compound & space group & system & theory & remark & theoretical E_gap [eV] & measured \\
\hline
MnAl2 & P6/mmm, hexagonal & - & HSE06 & not the ground state & 0.00 & - \\
TaPd3 & P63/mmc, hexagonal & - & PBEsol+DMFT & - & 0.00 & - \\
AlClBr2 & P1, triclinic & - & DD-RSH-CAM+SOC & - & 6.56 & - \\
Heusler TaRu2Al & Fm-3m & - & HSE06 & doubtful & 0.45 & - \\
Mg2CdZnO4 & I-42m, tetragonal & (001) in-plane biaxial strain of +2.4%, no out-of-plane cell relaxation & PBE0-1/3 & - & 4.31 & - \\
ZnSe & - & -1.5% uniaxial deformation along [111] & DSH & - & 2.80 & unstrained ZnSe (F-43m): band gap = 2.67 eV (300 K, direct) \\
HfRhCuAl & F-43m, cubic & - & LDA & - & 0.00 & - \\
La2MgScNi4Ga4 & C2/m & - & r²SCAN & - & 0.00 & - \\